Calculated properties

Compound, Symmetry, Theory, Remark, Electron effective mass m* [mₑ]
AuMgCsSe₂, P2/c, r²SCAN+D3(BJ)+SOC, -, 0.39
AlSc₂Cu₃O₆, C2/m, DFT-LDA, -, 0.98
Ca₂Ba₂SbTe₂Cl, I4/mmm, mBEEF, doubtful, 0.44
K3Na3Sb2AsH3, R3, GGA-PBEsol, -, 0.22
ZrCs₂Br₅Cl, Cm, r²SCAN, doubtful, 2.10
BiLaRb₂Te₄, P2/m, vdW-DF2, -, 0.22
Li₃H₂F, P3̄m1, WC, -, 0.50
Ga₂CaSiN₄, I4̄2m, r²SCAN, -, 0.24
InK₂Br₅, C2, r²SCAN, -, 0.59
ordered ZnSe₀.₈Te₀.₂, R3m, r²SCAN, -, 0.12
In₃ZnSbTe₄, P1, GGA-PBEsol, -, 0.06
BiMg₂Li₃O₆, C2/m, r²SCAN, -, 0.61
Sc2GaCu3O6, C2/m, r²SCAN, doubtful: two programs disagree under PBEsol, 0.69
In₂KClBr₂, I4/mmm, r²SCAN, -, 0.33
GaAl3SbAs3, Pmm2, r²SCAN, -, 0.20
CaB2SiO6, R-3, r²SCAN, -, 2.11